DFT results

bare W(110), ordered monolayer of the carboxylic acid C12H24O3 (R-COOH → RCOO* + ½ H2, R = 11-hydroxyundecyl) / rev-vdW-DF2 (remark: not checked against measurements; a small difference, which magnifies errors) / reaction energy per additional molecule as coverage goes from 4.04 to 4.72 nm⁻² (negative if favourable): -3.5 eV
bare anatase TiO2(101), ordered monolayer of the amine C18H39N (R-NH2 → RNH2*, R = octadecyl) / rev-vdW-DF2 (remark: not checked against measurements; a small difference, which magnifies errors) / reaction energy per additional molecule as coverage goes from 2.58 to 3.45 nm⁻² (negative if favourable): -2.5 eV / reaction energy per additional molecule as coverage goes from 3.45 to 5.17 nm⁻² (negative if favourable): -2.3 eV
bare TiN(100), inhibitor layer of trimethylamine (bound by NMe3 → C3H8N* + ½ H2), 1.78 nm² cell / optB88-vdW//r2SCAN+rVV10 (remark: r2SCAN+rVV10 missed its lab check on layers' densities and losses; its electronic state is in doubt; this layer may not form) / reaction energy per added molecule from 0 to 0.6 per nm²: -0.37 eV / reaction energy per added molecule from 0.6 to 1.1 per nm²: -0.46 eV / reaction energy per added molecule from 1.1 to 1.7 per nm²: -0.49 eV / reaction energy per added molecule from 1.7 to 2.2 per nm²: -0.55 eV / reaction energy per added molecule from 2.2 to 2.8 per nm²: -0.39 eV / reaction energy per added molecule from 2.8 to 3.4 per nm²: 0.56 eV
clean (110) facet of Mo, inhibitor layer of phenol (bound by phenol → C6H5O* + ½ H2), slab cell with a surface area of 1.54 nm² / rev-vdW-DF2//r2SCAN+rVV10 (remark: r2SCAN+rVV10 missed its lab check on layers' densities and losses; its electronic state is in doubt) / reaction energy per added molecule from 2.6 to 3.3 per nm²: 0.10 eV